First-principles data

Crystal; Symmetry; System; Functional; Remark; Highest zone-center phonon [cm⁻¹]
TiRh3; Pm-3m; +3% uniaxial strain along [111]; HSE03; without LO-TO splitting; 244
In₄Al₃P₆Sb; Cm; strained +1.5% in shear between [001] and [010]; HSE06; without LO-TO splitting; 435
CaZrBi₂; R3̄m; uniaxial strain ε = +1.2% along [11̄00]; r²SCAN; without LO-TO splitting; 180
Ca₂ZnAl₆; C2/m; -; PET-MAD-S 1.6 (machine-learned potential); without LO-TO splitting; 353
BaLaPd₂P₂; P3̄m1; under an applied pressure of 6 GPa; PBEsol; without LO-TO splitting; 324
Ru₅PdSi₄; P4/mmm; -; PBEsol; without LO-TO splitting; 460
MgMoNi2C; P4/mmm; on the lattice of MgFeNi2C; PBEsol; without LO-TO splitting; 1021
ordered GaP₀.₆As₀.₄; R3m; -; PBEsol; without LO-TO splitting; 373
MnTiF₆; Fm3̄m; +2% [111] uniaxial strain, lateral dimensions fixed; MACE-MPA-0 (machine-learned potential); without LO-TO splitting; 608
NbVAu2; P4/mmm; +1.5% biaxial strain in the (110) plane, other dimensions held; r²SCAN; without LO-TO splitting; 185
LaPdIn₂Si; Imm2; -; PET-OMat-S (machine-learned potential); without LO-TO splitting; 305
hexagonal close-packed Ru; -; uniaxial strain ε = +3% along [112̄0]; PET-OMAD-S (machine-learned potential); without LO-TO splitting; 261